Computed values

compound; system; theory; sum of the sphere-projected local magnetic moments on the H2S at 24.99 fs [μ_B]; sum of the sphere-projected local magnetic moments on the H2S at 53.59 fs [μ_B]; sum of the sphere-projected local magnetic moments on the H2S at 90.99 fs [μ_B]; sum of the sphere-projected local magnetic moments on the H2S at 137.19 fs [μ_B]; sum of the sphere-projected local magnetic moments on the H2S at 194.39 fs [μ_B]
zinc-blende ZnS(110), with one H2S for each top Zn, a third of them split into SH and H; recoil ejection of H2S from the surface, one run with H2S recoiling as a unit at an initial 0.8605 eV along the outward normal, bound to the surface by 1 S–Zn bond, its S starting 0.76 Å below the uppermost atom, 1.22 nm² supercell at 0 K; r2SCAN molecular dynamics; 0.00; 0.00; 0.00; 0.00; 0.00